Computed values

supported Co3 cluster on low-cristobalite SiO₂(101) covered with OSiMe3 at 2.4 groups/nm² and OH at 2.4 groups/nm², most stable configuration found, no reaction with the surface / rev-vdW-DF2 (remark: the same calculation in r2SCAN+rVV10 missed its lab check; may include a change of the surface itself; an atom lies within the surface; rests on an intact structure that is metastable against reacting with the surface; the flat form isn't level) / binding energy per atom against isolated adatoms (positive if bound) 1.73 eV / energy to detach one atom as an isolated adatom 2.69 eV / energy per atom relative to the bulk metal 2.86 eV / binding energy per atom against free atoms (positive if bound) 2.32 eV
rutile TiO₂ with 2 Ti replaced by In and 1 oxygen vacancy in a supercell of 24 formula units, space group P1, fully optimized lattice, most stable atomic arrangement found / PBEsol (remark: not checked against measurements; the rutile cell can't hold a distortion that may lower it) / calculated band gap 2.10 eV
tetragonal STO in No. 140, palladium-on-titanium substitution, total spin moment of 0 μB in the 0 charge state and 1 μB in the -1 charge state / r2SCAN (remark: depends on the cell's size; may include a distortion of the host itself) / mass-weighted displacement ΔQ between the charge states (0/-1) 1.88 amu^½ Å / largest displacement of an atom between the charge states (0/-1) 0.17 Å
monoclinic zirconium dioxide, strontium-on-zirconium substitution neighboring a tantalum-on-zirconium substitution, charge 0, spin 1/2, about C1 symmetry, nucleus: Zr with 7 O at 1.98 to 2.47 Å, 2.1 Å from the atom with the most spin / HSE06 (remark: this charge is never the stable one; the isotropic part lacks core polarization) / axial ⁹¹Zr hyperfine coupling b (A∥ = a + 2b) -0.93 MHz
polar orthorhombic (Pca21) Hf0.5Zr0.5O2 with Al on 12.5% of the cation sites and Mo on 6.25% of the cation sites, stress-free, one quasi-random Hf13Zr13Al4Mo2O64 cell, single domain, axis 1 the long one and 3 along the polarization as counted from fluorite / PBEsol (remark: not checked against measurements) / piezoelectric constant d33,f of a clamped film (along c) -6.29 pm/V
aqueous conversion of [Ce(C2H5O7P2)(H2O)6] (dodecahedral, doublet, ligand bound by 2 phosphoryl O, protonated at alcohol O and phosphoryl O) to [Ce(C2H5O7P2)(H2O)7] (capped square antiprismatic, doublet, ligand bound by 2 phosphoryl O, protonated at alcohol O and phosphoryl O), balanced by liquid water; ligand, in any protonation state: 1-hydroxyethane-1,1-diphosphonate / PBE0-D3(BJ)/SMD//B3LYP-D4 with no outer waters (remark: not checked against measurements) / standard Gibbs energy change at 25 °C 18.7 kJ/mol
Mg diffusion in bulk bcc Mo / PBEsol (remark: the same calculation in r2SCAN missed its lab check) / migration barrier of the pair of substitutional Mg and a vacancy on Mo sites 1.31 eV
BP:C (F-43m, [C] = 1.3×10²¹ cm⁻³, 3.12% of the B sublattice), ordered neutral dopants, r2SCAN lattice parameters of the pristine host, site symmetry -43m / r2SCAN (remark: not checked against measurements) / mean nearest-neighbor distance of C 1.939 Å / displacement of C from the lattice site 0.00 Å / mean nearest-neighbor distance of the replaced atom in the undoped host 1.964 Å
InGaZnO4 (R3m) with Pb on 6.25% of the Zn sites (7.7×10²⁰ cm⁻³), crystal with Ga and Zn in separate layers, periodic array of neutral dopants, at the undoped r2SCAN lattice, site symmetry m, no spin-orbit coupling / TASK on r²SCAN geometries (remark: not checked against measurements) / shift of the valence band edge on doping (aligned at the host's cores) -0.036 eV / spectral weight kept by the valence band edge 93 % / share of the valence band edge on Pb 0.2 %
Si₃H₈* → SiH₃SiHSiH₃* + H* over Si-terminated CoSi₂(111) in the presence of 1.3 iPr-amd per nm², 1.49 nm² cell, iPr-amd: N,N'-diisopropylacetamidinate / harmonic transition-state theory on rev-vdW-DF2 (remark: this method missed its lab check on clean surfaces' barriers) / log10 of the forward rate constant in s⁻¹ (200 °C) 5.4 / log10 of the forward rate constant in s⁻¹ (300 °C) 6.5 / log10 of the forward rate constant in s⁻¹ (400 °C) 7.2 / log10 of the reaction probability per collision from the gas (300 °C, if the layer doesn't block it) -6.9
bare GaN(10-10), C atom (bonded to H and 2 C; C-C 1.38 to 1.41 Å) of intact adsorbed Pt(MeCp)Me3, coverage 1.01 per nm² / r²SCAN ΔSCF on r²SCAN+rVV10 geometries (remark: its lab check passed, but had no case like this; partly dissociated, with a bond stretched by over 18%; at best metastable, as a reacted form is lower) / core-level C 1s binding energy (from the vacuum level of the adsorbate-free surface, calibrated to one measured line) 289.04 eV
Rh(acac)(CO)₂(ads) → Rh(acac)(CO)(ads) + CO(ads) on Rh(211) at a precoverage of 4.5 Si nm⁻², 1.78 nm² cell, acac: acetylacetonate / rev-vdW-DF2 / Rh-C distance in the transition state (breaking bond) 2.30 Å / magnitude of the transition state's imaginary frequency (rigid slab) 120 cm-1 / net Bader charge on the adsorbate in the transition state -1.89 e / zero-point correction to the forward barrier -0.03 eV
dimerized Si(100) (2×1) with a monolayer of F, one on each dimer atom, surface Si atom (bonded to 3 Si, and to N of the adsorbate; 2.7 Å below the adsorbate-free surface's top heavy atom; one of 2 alike) beside reacted NF3 (split into N (on Si) and 3 × F (on Si)), adsorbed at a surface density of 0.85 × 10¹⁴ per cm² / HSE06 ΔSCF on r²SCAN+rVV10 geometries (remark: other products may be lower) / core-level Si 2p3/2 binding energy (from the vacuum level of the adsorbate-free surface, calibrated to one measured line) 106.64 eV / core-level Si 2p3/2 binding-energy shift (relative to the substrate's own line) 0.92 eV
the gas-phase ligand exchange WHBr4 + SiH4 → WH2Br3 + SiH3Br / ωB97X-D3(BJ) (ωB97X-V for some structures) / activation entropy at 298 K and 1 bar (from separated reactants, doublet path) -152.1 J/(mol K) / zero-point contribution to the activation enthalpy (from separated reactants, doublet path) 5.9 kJ/mol
H-covered AlN(0001), reaction InCH3(g) + H* → InH(CH3)* (insertion in a surface bond) at a surface Al atom, H on three top atoms in four, 1.00 nm² cell / r²SCAN+rVV10 (remark: other bonds change too) / zero-point correction to the reaction energy (from the separated reactants to the product) 0.07 eV
MoSi2 in I4/mmm, Cr on Mo's site / r2SCAN (remark: not checked against measurements; may not be converged with the cell's size) / solution energy (against bulk Cr and bulk Mo) 0.90 eV